c-silicon, substitutional nitrogen next to the hydrogen interstitial, charge 0, C3v symmetry, local vibrational mode: the highest of 3, mainly a stretch of Si-H by r2SCAN -> v = 0 → 1 transition wavenumber in this mode's one-dimensional anharmonic potential 2164 1/cm, anharmonic v = 0 → 2 transition wavenumber 4217 1/cm, anharmonic v = 0 → 1 transition wavenumber on deuteration (H → D) 1574 1/cm, anharmonic H/D frequency ratio 1.375, anharmonic frequency shift relative to the harmonic value -4.4 %
β-silicon nitride, substitutional magnesium on the silicon site next to the hydrogen interstitial, charge 0, Cs symmetry, local vibrational mode: the highest of 3 found about its light atoms, mainly a stretch of N-H by r2SCAN -> v = 0 → 1 transition wavenumber in this mode's one-dimensional anharmonic potential 3156 1/cm, anharmonic v = 0 → 2 transition wavenumber 6164 1/cm, anharmonic v = 0 → 1 transition wavenumber on deuteration (H → D) 2331 1/cm, anharmonic H/D frequency ratio 1.354, anharmonic frequency shift relative to the harmonic value -4.4 %
baddeleyite (zirconia), fluorine interstitial next to the hydrogen interstitial, charge 0, C1 symmetry, local vibrational mode: the highest of 2, mainly a stretch of O-H by r2SCAN (remark: the structure may be metastable in r2SCAN; the neighbours' giving way would lower it by roughly 2%) -> v = 0 → 1 transition wavenumber in this mode's one-dimensional anharmonic potential 3413 1/cm, anharmonic v = 0 → 2 transition wavenumber 6627 1/cm, anharmonic v = 0 → 1 transition wavenumber on deuteration (H → D) 2521 1/cm, anharmonic H/D frequency ratio 1.354, anharmonic frequency shift relative to the harmonic value -5.3 %
HfO2 (Pca21), N on O's site next to interstitial H, charge 0, at a 3-fold site of O, C1 symmetry, local vibrational mode: the highest of 3, mainly a stretch of N-H by r2SCAN -> v = 0 → 1 transition wavenumber in this mode's one-dimensional anharmonic potential 3292 1/cm, anharmonic v = 0 → 2 transition wavenumber 6441 1/cm, anharmonic v = 0 → 1 transition wavenumber on deuteration (H → D) 2426 1/cm, anharmonic H/D frequency ratio 1.357, anharmonic frequency shift relative to the harmonic value -4.1 %
α-tin monoxide, substitutional yttrium on the tin site next to the hydrogen interstitial, charge 0, C4v symmetry, local vibrational mode: the highest of 2, mainly a stretch of Y-H by r2SCAN -> v = 0 → 1 transition wavenumber in this mode's one-dimensional anharmonic potential 1354 1/cm, anharmonic v = 0 → 2 transition wavenumber 2696 1/cm, anharmonic v = 0 → 1 transition wavenumber on deuteration (H → D) 967 1/cm, anharmonic H/D frequency ratio 1.401, anharmonic frequency shift relative to the harmonic value -0.9 %
monoclinic gallium oxide, gallium monovacancy next to the hydrogen interstitial, charge -1, at a 4-fold site of Ga, Cs symmetry, local vibrational mode: the highest of 2, mainly a stretch of O-H by r2SCAN -> v = 0 → 1 transition wavenumber in this mode's one-dimensional anharmonic potential 3391 1/cm, anharmonic v = 0 → 2 transition wavenumber 6584 1/cm, anharmonic v = 0 → 1 transition wavenumber on deuteration (H → D) 2507 1/cm, anharmonic H/D frequency ratio 1.353, anharmonic frequency shift relative to the harmonic value -5.2 %
hexagonal La2O3 (P-3m1), N on O's site next to interstitial H, charge 0, at a 6-fold site of O, C3v symmetry, local vibrational mode: the highest of 2, mainly a stretch of N-H by r2SCAN -> v = 0 → 1 transition wavenumber in this mode's one-dimensional anharmonic potential 3237 1/cm, anharmonic v = 0 → 2 transition wavenumber 6315 1/cm, anharmonic v = 0 → 1 transition wavenumber on deuteration (H → D) 2396 1/cm, anharmonic H/D frequency ratio 1.351, anharmonic frequency shift relative to the harmonic value -4.6 %
HfZrO4 (Pc), Y on Hf's site next to interstitial H, polar orthorhombic phase, Hf and Zr in alternate (001) planes, charge 0, C1 symmetry, local vibrational mode: the highest of 2, mainly a stretch of O-H by r2SCAN -> v = 0 → 1 transition wavenumber in this mode's one-dimensional anharmonic potential 3403 1/cm, anharmonic v = 0 → 2 transition wavenumber 6614 1/cm, anharmonic v = 0 → 1 transition wavenumber on deuteration (H → D) 2511 1/cm, anharmonic H/D frequency ratio 1.355, anharmonic frequency shift relative to the harmonic value -5.1 %